Ta2VWSe6 (P6322) / r2SCAN (remark: the magnetic order is undecided) / site magnetic moment (max.) 2.36 μB / net magnetization 0.00 T / lowest energy among non-FM spin configurations, referenced to FM -1 meV per magnetic atom
W6FeO12 (No. 146) / r2SCAN / site magnetic moment (max.) 3.38 μB / net magnetization 0.00 T / lowest energy among non-FM spin configurations, referenced to FM -2 meV per magnetic atom
NiSiTeO6 (No. 149) / r2SCAN+U / site magnetic moment (max.) 1.76 μB / net magnetization 0.00 T / lowest energy among non-FM spin configurations, referenced to FM -5 meV per magnetic atom
Ta2MoO6 (P42/mnm) / r2SCAN / site magnetic moment (max.) 1.13 μB / net magnetization 0.00 T / lowest energy among non-FM spin configurations, referenced to FM -42 meV per magnetic atom
2H-tantalum ditelluride / r2SCAN+rVV10 / site magnetic moment (max.) 0.45 μB / net magnetization 0.00 T / absolute value of the spin polarization at EF 0.00 % / lowest energy among non-FM spin configurations, referenced to FM -12 meV per magnetic atom
ferric titanate (No. 60) / r2SCAN+U / site magnetic moment (max.) 3.87 μB / net magnetization 0.00 T / lowest energy among non-FM spin configurations, referenced to FM -126 meV per magnetic atom
Mn2HS (No. 63) / r2SCAN (remark: the magnetic order is undecided) / site magnetic moment (max.) 3.44 μB / net magnetization 0.00 T / absolute value of the spin polarization at EF 0.00 % / lowest energy among non-FM spin configurations, referenced to FM -178 meV per magnetic atom
Mo3ZnBa4O12 (No. 229) / r2SCAN (remark: the magnetic order is undecided) / site magnetic moment (max.) 0.48 μB / net magnetization 0.05 T / absolute value of the spin polarization at EF 15 % / lowest energy among non-FM spin configurations, referenced to FM -14 meV per magnetic atom
TiFe2MnO6 (No. 146) / r2SCAN+U / site magnetic moment (max.) 4.10 μB / lowest energy among non-FM spin configurations, referenced to FM -142 meV per magnetic atom
MoCrSe2S2 (No. 187) / r2SCAN+rVV10 / site magnetic moment (max.) 2.08 μB / net magnetization 0.00 T / lowest energy among non-FM spin configurations, referenced to FM -234 meV per magnetic atom
Mo8C15O8N3Cl16 (No. 5) / r2SCAN+rVV10 (remark: the magnetic order is undecided) / site magnetic moment (max.) 0.14 μB / net magnetization 0.04 T / absolute value of the spin polarization at EF 1 %
ZrTi2Mo (Fm-3m) / r2SCAN / site magnetic moment (max.) 0.82 μB / net magnetization 0.42 T / absolute value of the spin polarization at EF 25 %